Computed values

When the reaction C6H11O* + H2 → C6H12O + H* at a full inhibitor layer of 3-hexyne (bound by hexyne + H* → C6H11*; 2.7 per nm²) on amorphous TiO2 with 4.1×10¹⁴ OH/cm² (1.46 nm² periodic slab model) is calculated with r2SCAN+rVV10 (remark: this method missed its lab check on layers' densities and losses; one patch of a glass that a learned potential made), the activation barrier (from the adsorbed state) is 1.51 eV, the transition-state energy (relative to the separated reactants) is 1.45 eV, the reaction energy (from the separated reactants to the adsorbed products) is 1.20 eV, the reaction energy (from the separated reactants to the separated products) is 2.09 eV and the desorption energy of the gaseous product is 0.89 eV.
We ran RPBE-D3//r2SCAN+rVV10 on B2H6 adsorbed on the hydroxylated (110) surface of rutile SnO2 carrying 4.7 terminal and 4.7 bridging OH per nm² (coverage 0.78 × 10¹⁴ cm⁻², molecular state) (remark: not checked against measurements; depends on the slab's thickness) and found that its adsorption energy (negative if bound) is -0.29 eV.
When NH3 adsorbate on a hydroxylated Y2O3(111) surface (bixbyite structure) with a bridging OH coverage of 3.1 per nm² (coverage 0.52 × 10¹⁴ cm⁻², molecular state) is calculated with r2SCAN+rVV10 (remark: a bond of the surface opens), the deformation energy of the surface is 0.23 eV, the deformation energy of the adsorbate is 0.02 eV, the interaction energy of the deformed adsorbate and surface is -1.10 eV, the nonlocal dispersion term of the adsorption energy is -0.11 eV, the zero-point energy change on adsorption is 0.09 eV and the highest harmonic wavenumber of the adsorbate is 3591 cm-1.
We ran DD-r2SCAN on the hydrogen-oxygen pair (H_i–O_i) in β-silicon nitride (total spin moment of 1 μB in the -2 charge state and 0 μB in the -3 charge state, with a metastable structure in the -2 charge state) (remark: one charge is never the lowest (negative U); the pair isn't bound at some charges; such values missed their lab check) and found that its relaxation energy (charge -2, from the geometry of charge -3) is 1.42 eV, its Huang Rhys factor (charge -2, from the geometry of charge -3) is 23, its effective phonon energy (charge -2, along the -2/-3 configuration coordinate) is 58 meV, its relaxation energy (charge -3, from the geometry of charge -2) is 1.93 eV, its Huang Rhys factor (charge -3, from the geometry of charge -2) is 23 and its effective phonon energy (charge -3, along the -2/-3 configuration coordinate) is 81 meV.
We ran DFT (LDA) on cubic zinc-blende Al0.75Sc0.25N with Si substituted on 6.25% of the cation sites and 2.08% of the cation sites left vacant for charge compensation (zero stress, one Al32Sc12Si3N48 special quasirandom structure (SQS)) (remark: the same calculation in HSE06 missed its lab check) and found that its computed band gap (counting any defect levels) is 1.9 eV.
We ran PBE0-D3(BJ)//ωB97X-D3(BJ) on TaCl5 + SiHCl3 → Ta(SiCl3)Cl4 + HCl (silylation, gas phase) (remark: not checked against measurements) and found that its activation enthalpy at 298 K (from separated reactants, singlet path) is 128.6 kJ/mol.
We ran DFT (r2SCAN) on IrAl (CsCl prototype), Σ3 (111)[1-10] symmetric tilt grain boundary, Si on Ir site (ground-state solute position, one solute per 0.62 nm² of boundary) and found that its shortest Si-Ir distance from the solute is 2.33 Å, its shortest Si-Al distance from the solute is 2.59 Å, its Bader charge of the Si solute is -0.10 e and its Voronoi volume of the Si solute is 15.0 Å³.
When SiH3OCH(CH3)2* on Si-terminated C54-TiSi2(111) is calculated with rev-vdW-DF2 (remark: this method missed its lab check on binding energies), the harmonic free energy of adsorption at 10 Pa (200 °C) is 0.62 eV, the harmonic free energy of adsorption at 10 Pa (300 °C) is 0.89 eV and the harmonic free energy of adsorption at 10 Pa (400 °C) is 1.15 eV.
We ran HSE06 on r2SCAN+rVV10 geometries on an antiparallel bilayer of SnSe2 in AbC AcB stacking (at -4% biaxial strain, sites lettered from the bottom, anions in capitals) (remark: not checked against measurements) and found that its computed band gap is 1.1 eV.
We ran r2SCAN+rVV10 on one Kr atom in hydrogenated silicon nitride glass (SiN:H, H atomic fraction 20%) represented by Si44N62H26 (at the migration bottleneck of one model cell, inside a ring containing 9 Si and 9 N, centre 1.71 Å from the nearest atom of the guest-free glass, minimum guest–host distance 2.30 Å (Kr–H)) (remark: the glass is a bond-switching model) and found that its length of the hop over the barrier is 5.2 Å, its largest net move of an atom of the glass in the hop over the barrier is 1.1 Å, its barrier of that single hop from its shallower side (at coarser settings) is 0.72 eV and its barrier of that single hop from its deeper side (at coarser settings) is 2.59 eV.
When the (3 3 -2) surface of molybdenum (space group Im-3m) (unreconstructed (110) vicinal) is calculated with DFT-PBEsol (remark: not checked against measurements), the work function is 4.1 eV.
We ran DFT (r2SCAN) on Cl substituting for Si at the coincidence interface of B20 CoSi(001) with Ta-terminated WC-type TaN(0001) (solute on the most open Si site, one per 1.54 nm², 8:21 cell match, 0° rotation, TaN strain -0.5% and -1.5%) (remark: not checked against measurements; an idealized interface, with no sites tried inside the TaN; the host has moments that may be an artifact; the interface was relaxed in a higher electronic state) and found that its segregation energy from a substitutional site in bulk CoSi (negative if bound) is -2.25 eV.
When polar orthorhombic (Pca21) Hf0.5Zr0.5O2 with Pb on 6.25% of the cation sites and compensating vacancies on 3.12% of the O sites (zero stress, one Hf15Zr15Pb2O62 special quasirandom structure (SQS)) is calculated with r2SCAN+rVV10 (remark: not checked against measurements), the lattice constant a is 5.282 Å, the lattice constant b is 5.029 Å and the lattice constant c is 5.098 Å.
When a technetium-for-silicon substitution in 4H-silicon carbide (lowest-energy configuration for each charge state) is calculated with DFT (r2SCAN) (remark: not checked against measurements), the relaxation volume (charge 0) is 6.3 Å³, the slope of the formation energy with tensile biaxial strain in the (001) plane (charge 0) is -188 meV/%, the slope of the formation energy with tensile strain under uniaxial stress along [100] (charge 0, minimum over orientations) is -82 meV/% and the slope of the formation energy with tensile strain under uniaxial stress along [100] (charge 0, maximum over orientations) is -61 meV/%.
When hydrogen interstitial migration in ordered Hf0.5Zr0.5O2 (space group Pc) (an ordered alloy, path: the lowest for long-range travel within one plane, charge +1) is calculated with DFT (r2SCAN) (remark: not checked against measurements), the migration barrier is 0.84 eV.
We ran ωB97X-D3(BJ) on gaseous GeF3I⁻ (doublet, anion of: trifluoroiodogermane) and found that its zero-point energy is 0.174 eV, its lowest harmonic wavenumber is 58 cm-1 and its highest harmonic wavenumber is 632 cm-1.
When an N dangling bond (backed by two Si) near the interface of nitrided SiO2 on Si0.75Ge0.25(110) strained to Si (located in Si0.75Ge0.25, interface 2 at a distance of 0.2 Å) is calculated with TASK (remark: one site in one model; one charge is only metastable; the defect moves or rebonds away from this site; the same calculation in HSE06 failed its lab check on Si and SiC), the transition level above valence band of Si0.75Ge0.25 (0/-1) is 0.86 eV.
We ran PBEsol on rescaled r2SCAN geometries on a free-standing 1.84 nm diameter [100] nanowire of rhodium aluminide (space group Pm-3m) (60 atoms/cell, cell formula Al30Rh30, 300 K, I ∥ wire axis) (remark: not checked against measurements) and found that its ballistic conductance (Fermi level shifted by -0.2 eV) is 19.9 G₀, its ballistic conductance (Fermi level shifted by -0.1 eV) is 17.3 G₀, its ballistic conductance (Fermi level shifted by +0.1 eV) is 17.5 G₀ and its ballistic conductance (Fermi level shifted by +0.2 eV) is 18.9 G₀.
When the fluorine-fluorine pair (F_i–F_i) in cubic indium oxide (charge -1, spin 1/2, about C1 symmetry, nucleus: F with 2 In at 2.12 to 2.16 Å and 1 O at 2.31 Å, part of the defect, 2.31 Å from the atom with the most spin) is calculated with r2SCAN on HSE06 geometries (remark: in a test radical the isotropic part was over 25% off the all-electron value), the isotropic ¹⁹F hyperfine coupling a is 115 MHz and the axial ¹⁹F hyperfine coupling b (A∥ = a + 2b) is 136 MHz.
We ran r2SCAN+rVV10 on Cu (single atom) / free-standing pristine 1L InSe (remark: not checked against measurements; may not be converged; a trap on the path costs more to leave) and found that its barrier to pass through the sheet from where it lands is 0.11 eV.
When the reaction Ru(tmm)(CO)3 → Ru(tmm)(CO)2* + CO (Ru(tmm)(CO)3 = tricarbonyl(trimethylenemethane)ruthenium) at a full inhibitor layer of (dimethylamino)trimethylsilane (bound by SiMe3(NMe2) + H* → SiC3H9* + C2H7N; 2.5 per nm²), less one molecule per cell, on disordered RuO2 layer on Ru(0001), with 3.8 OH per nm² (a model of ruthenium's native oxide) (1.57 nm² cell, gas at 10 Pa) is calculated with transition-state theory on rev-vdW-DF2//r2SCAN+rVV10 (remark: not checked against measurements; from a constrained structure, not a true saddle; its electronic state is in doubt; one patch of a glass that a learned potential made; the true top may be higher; with estimated vibrations), the log10 of the net rate per site in s⁻¹, ignoring competing reactions (150 °C) is -12.1, the log10 of the net rate per site in s⁻¹, ignoring competing reactions (250 °C) is -10.0 and the log10 of the net rate per site in s⁻¹, ignoring competing reactions (350 °C) is -8.6.
When the reaction AlF3* → AlF2* + F* on Ir(111) is calculated with harmonic transition-state theory on optB88-vdW//rev-vdW-DF2 (remark: the same calculation in rev-vdW-DF2 missed its lab check on barriers), the log10 of the forward rate constant in s⁻¹ (200 °C) is 1.2, the log10 of the forward rate constant in s⁻¹ (300 °C) is 3.2, the log10 of the forward rate constant in s⁻¹ (400 °C) is 4.7, the log10 of the backward rate constant in s⁻¹ (300 °C, per site at unit coverages) is 11.9 and the log10 of the reaction probability per collision from the gas (300 °C) is -2.6.
When the gas-phase silylation WH2Cp2 + SiH2Cl2 → WH(SiHCl2)Cp2 + H2 is calculated with ωB97X-D3(BJ), the activation entropy at 298 K and 1 bar (from separated reactants, singlet path) is -178.5 J/(mol K) and the zero-point contribution to the activation enthalpy (from separated reactants, singlet path) is -1.7 kJ/mol.
We ran scalar-relativistic r2SCAN on the Al + Ar system (two neutral atoms in free space) (lowest-lying electronic state obtained) and found that its highest occupied orbital energy (0.125 Å apart) is -2.97 eV, its highest occupied orbital energy (0.15 Å apart) is -2.76 eV, its highest occupied orbital energy (0.2 Å apart) is -2.26 eV, its highest occupied orbital energy (0.25 Å apart) is -5.97 eV, its highest occupied orbital energy (0.3 Å apart) is -6.56 eV and its highest occupied orbital energy (0.35 Å apart) is -6.05 eV.